When YbCu2Si2 (I4/mmm, No. 139) is calculated with r²SCAN, the worst-axis ρ0λ is 13.9 ×10⁻¹⁶ Ω m². When Mg2Pt2ZnSi (Ibam) is calculated with r²SCAN, the worst-axis ρ0λ is 23.8 ×10⁻¹⁶ Ω m².